Simulation summary

crystal, case, method, remark, (+2/0) charge transition level above the VBM of amorphous InGaZnO4 [eV], (+2/0) charge transition level below the CBM of amorphous InGaZnO4 [eV], (+2/0) charge transition level above the VBM of amorphous SiO2 [eV], (+2/0) charge transition level below the CBM of amorphous SiO2 [eV]
interstitial O near the interface of amorphous SiO2 on amorphous InGaZnO4, "5.7 Å into the amorphous InGaZnO4 from interface 1, bonded to 1 In + 1 O + 1 Zn at charge +2, bonded to 2 Ga + 1 In + 1 Zn at charge -2", HSE06, one site in one model; the defect moves or rebonds away from this site; not converged with the cell's size; an unsure charge correction; its depth differs with its charge; this method missed its lab check, 1.33, 1.30, 2.51, 4.97